DFT results

Crystal	Case	Method	Remark	Stable charge with the Fermi level at the VBM of amorphous In3GaZn2O8 [e]	Stable charge with the Fermi level at the CBM of amorphous In3GaZn2O8 [e]
zinc substituting for hafnium near the interface of amorphous HfO$_{2}$ on amorphous In$_{3}$GaZn$_{2}$O$_{8}$	0.1 Å from interface 1 in a-In$_{3}$GaZn$_{2}$O$_{8}$, coordinated by 6 O	DFT-HSE06	one site in one model; shallow levels aren't counted	0.00	-2